{"formula": "CaIn2PbCl6", "sg": "R3", "xc": "DFT-HSE06", "a-axis lattice constant [angstrom]": 7.690, "c lattice constant [angstrom]": 19.25, "ρ [g cm⁻³]": 3.485, "average nearest-neighbor distance [angstrom]": 2.852}
{"formula": "kyanite (Al2SiO5)", "case": "ε_[100] = -1.6%, uniaxial", "xc": "PBE0@PBE", "computed band gap Eg [eV]": 8.58, "experimental value": "unstrained Al2SiO5 (kyanite, P-1): band gap 9.4 eV (300 K, normal-incidence specular reflectance)"}